Calculated properties

## Hf₂NiCu₃AlGa (P3m1, No. 156), superlattice period 1 + 1
r²SCAN results
crystal density: 9.947 g/cm3
mean nearest-neighbour (NN) spacing: 2.518 angstrom
unit-cell edge length a: 4.140 angstrom
lattice parameter c: 7.908 angstrom
average distance between Al and its 6 nearest neighbours: 2.490 angstrom
average distance between Ga and its 6 nearest neighbours: 2.488 angstrom

## Ni₃GeTe₂, two-dimensional crystal, double layer, interlayer rotation 180°, Te–Te eclipsed across the interface
r2SCAN+rVV10 results
theoretical band gap E_g: 0.0 eV

## CaZnP (C2/m)
HSE12 results
median ħω of optical transitions: 4.272 eV

## SnAt₂, two-dimensional crystal, double layer, interlayer rotation 180°, At–At eclipsed across the interface
MGGAC results
valence band maximum below the vacuum level: 5.6 eV

## Mg₂Co₂Ga₃ (C2/m, No. 12)
GGA-PBEsol results
mean atomic volume: 15 Å3/atom

## MgSiO₃ post-perovskite
HSE results
theoretical band gap E_g: 7.0 eV
lab value: MgSiO3 (enstatite, Pbca): band gap 8.8 eV (300 K, normal-incidence specular reflectance)

## CsScTe₂ (R-3m, No. 166)
PET-OMat-S+D3(BJ) (machine-learned potential) results
single-crystal elastic constant C44: 22.83 GPa
largest normal-mode wavenumber at the simulation cell's Brillouin-zone center: 234.6 cm-1
VRH Poisson's ratio: 0.251
polycrystalline longitudinal elastic wave velocity v_l: 3.343 km s⁻¹
v_t (polycrystal): 1.929 km s⁻¹
θ_D from elastic constants: 195.2 K

## ScTiCuAl₃ (P3m1, No. 156), superlattice period 1 + 1
r²SCAN results
mean atomic volume: 16 Å3/atom

## Ge₂HfZrO₆ (Pc, No. 7), superlattice period 2 + 2
r²SCAN results
theoretical band gap E_g: 4.0 eV

## Sr₃Pb₃Sn₂O₂ (R-3m, No. 166), superlattice period 1 + 1
DFT-LDA results
DOS within ~0.4 eV of E_F: 0.328 states/eV per atom

## Zr4CuZnGa2 (R-3m)
GGA-PBEsol results
mean atomic volume: 18 Å3/atom

## Mg3ZnSeSTe2 (Pmm2), 1 + 1 superlattice
r2SCAN+D4 results
mean atomic volume: 27 Å3/atom